Calculated properties

the reaction CNC(CH2)NC* → CH2CNC* + CN* on Ni(111) was studied in RPBE//rev-vdW-DF2 (remark: not checked against measurements), where its ΔE of reaction with adsorbates at infinite separation equals 1.30 eV. Within PBEsol, B-steps, running along a close-packed direction with triangular microfacets, on the (111) surface of Ag (Fm-3m, no. 225) (no reconstruction, monolayer-high, from the (775) vicinal surface with 15.7 Å wide terraces) (remark: the same calculation in r2SCAN+rVV10 missed its lab check) is found to have a step energy per repeat unit along the edge of 237 meV and a step formation energy β per unit length of 82.5 meV/Å. Within B2GP-PLYP-D3(BJ)//ωB97X-D3(BJ), the gas-phase dissociative ionization e⁻ + Rh(iPr-amd) → Rh⁺ + iPr-amd + 2 e⁻ (iPr-amd: N,N'-diisopropylacetamidinato) (remark: not checked against measurements; a ground state's spin is unsure; an atom's spin-orbit lowering may be too small) is found to have a thermodynamic threshold (T = 0 K) of 10.55 eV. the Ni vacancy on Ni-terminated δ-Ni2Si(100) (ideal cut, lowest-energy termination) was studied in r2SCAN (remark: not checked against measurements; a lower path may exist), where its Vineyard hopping prefactor ν across [010] equals 210 THz and its absolute value of the imaginary vibrational frequency at the transition state, across [010] equals 2.2 THz. the perovskite compound SrTiO3 ((110) film clamped to the lattice of SrIrO3, space group Cc, pseudocubic axes a ≤ b) was studied in PBEsol (remark: not checked against measurements), where its length of lattice vector a equals 3.898 Å, its lattice parameter b equals 3.898 Å, its unit cell parameter c equals 3.927 Å, its unit-cell volume per formula unit (V/Z) equals 59.67 Å3, its mean octahedron–anion–octahedron bond angle equals 169.9 ° and its largest departure of a unit-cell angle from 90° equals 0.9 °. the aqueous half-reaction [Co(C4H4O6)(H2O)4]⁺ + e⁻ ⇌ [Co(C4H4O6)(H2O)3] + H2O (ligand, in any protonation state: L-tartrate) was studied in PBE0-D3(BJ)/SMD//B3LYP-D4 with 12 explicit outer waters (remark: the method's mean absolute error on like measurements is 0.19 V), where its standard electrode potential vs SHE equals 1.74 V. Within r2SCAN, interstitial H in a non-crystalline In-Ga-Zn mixed oxide (In:Ga:Zn = 2:1:2 by moles of metal) (model 5 (161 atoms/cell)) (remark: a learned potential made the glass; not checked against measurements) is found to have a ⟨E⟩ over all O sites minus E of the most stable configuration found, charge state +1 of 1.05 eV and a σE over all O sites, q = +1 of 0.40 eV. The reaction Hf* + SiCl4(g) → [1 Si in Hf's place]* + HfCl4(g) at a top Hf atom (originally bonded to 6 O) on unmodified (-111) face of monoclinic-phase HfO2 (cell area 1.31 nm²) was studied in ωB97M-V//r2SCAN+rVV10 (remark: not checked against measurements), where its conversion reaction energy equals 1.24 eV. An O atom (of a hydroxyl; neighbours Zn at 2.15 Å (which has 3 O), In at 2.18 Å (6 O), In at 2.37 Å (5 O); H at 0.977 Å; 0.98 Å from the defect) at interstitial H (charge -1; as a hydroxyl; nearest metals Ga at 2.4 Å, In at 2.5 Å, Zn at 2.5 Å, In at 2.8 Å and In at 2.8 Å) in amorphous phase of InGaZnO4 (270 K/ps quench) was studied in HSE06 on r2SCAN geometries (remark: such values missed their lab check; a learned potential made the glass; metals trap two of the electrons, and in HSE06 such forms are almost never as stable as charge +1; includes a lasting rearrangement of the glass; the sign means little, as η is near 1), where its ¹⁷O QCC (C_Q) equals 4.40 MHz and its quadrupolar asymmetry parameter ηQ equals 0.95. the third transition state in the aqueous cleavage of the Si-O bond of SiF3-OSi(CH3)3 (a cluster model of a silylated oxide or low-k film) by F⁻ (3 further explicit waters, etchant at 1 mol/L, associative path; at this point: 3 H transfers) was studied in B3LYP-D4/C-PCM, where its Si–O distance to the leaving group equals 1.773 Å and its imaginary frequency magnitude equals 677 1/cm. An In atom (with a share of the trapped electrons; neighbours O at 2.17, 2.19, 2.23 and 2.28 Å; nearest metal Zn at 2.66 Å; 1.89 Å from the defect) at an O vacancy (charge 0; the missing O was bonded to 1 In, 1 Ga and 2 Zn; nearest metals Zn at 1.6 Å, In at 1.9 Å, Zn at 2.3 Å, Ga at 2.5 Å and Zn at 3.2 Å) in non-crystalline In–Ga–Zn oxide with [In]:[Ga]:[Zn] = 1:1:2 was studied in r2SCAN (remark: a learned potential made the glass; it may ionize in a larger cell; includes a lasting rearrangement of the glass), where its increase in s-electron count within the atomic sphere relative to the same atom without the defect equals 0.16. interstitial C at the Σ11 (113)[1-10] STGB in CaF2-type CoSi2 (most stable site, solute coverage of 1 atom per 0.94 nm²) was studied in r2SCAN, where its minimum C-Si distance from the solute equals 1.88 Å, its minimum C-Co distance from the solute equals 2.09 Å, its q_Bader of the C solute equals -2.32 e and its V_Vor(C solute) equals 10.6 Å3. Within r2SCAN + T-matrix and Boltzmann transport, B_In in cubic InP (F-43m, no. 216) (uncharged) (remark: this method missed its lab check) is found to have a defect concentration nd that lowers κL by 10% at room temperature of 4.3e+18 cm⁻³ and a defect concentration nd that lowers κL by 50% at room temperature of 5.7e+19 cm⁻³. Cl-atom loss on electron ionization of gaseous S2Cl2 (products: SSCl⁺ + Cl + 2 e⁻) (parent molecule: disulfur dichloride) was studied in r2SCAN-D4//ωB97X-D3(BJ) (remark: not checked against measurements), where its thermodynamic threshold (T = 0 K) equals 11.28 eV. single In atom on suspended single-layer 1H-TaS2 with one V_S in the top face was studied in r2SCAN+rVV10 on rev-vdW-DF2 geometries (remark: not checked against measurements; noisy, as this method makes the sheet falsely magnetic), where its top-to-bottom penetration barrier (Eb) from the as-landed adsorbed state equals 4.29 eV and its ΔE‡ for upward passage through the sheet, relative to the landing site on the lower face equals 4.48 eV. Within ωB97X-D3(BJ), the product complex of the gas-phase reaction CH3C(O)OH + Si(OCH3)(OSiH3)3 → Si(OH)(OSiH3)3 + CH3OC(CH3)O (singlet; second reactant: a molecular model of a methoxy group; surface modeled: silica) is found to have an entropy difference ΔS vs. free reactants (298 K, 1 bar) of -192.4 J/(mol K) and a sum of Hirshfeld atomic charges Σq over the fragment from reactant 1 of 0.13 e.